DFT results

Compound & Case & Functional & Remark & log10 of the surface reaction rate constant in s⁻¹ at 25 °C, from the adsorbed state & log10 of the surface reaction rate constant in s⁻¹ at 250 °C, from the adsorbed state & log10 of the surface reaction rate constant in s⁻¹ at 600 °C, from the adsorbed state \\
\hline
α-cristobalite SiO₂(101) with 4.9 single Si-OH groups per nm² & etch step (*O)3SiF + HF(g) + H2O(g) → (*O)2SiF2 + *OH + H2O(g) (HF breaking the Si-O back bond, with H2O as the proton's relay; biaxially strained by +4%), in-plane supercell area: 1.76 nm2 & transition-state theory on RPBE//r2SCAN+rVV10 & r2SCAN+rVV10 missed its lab check on barriers & -15.9 & -4.1 & 2.1 \\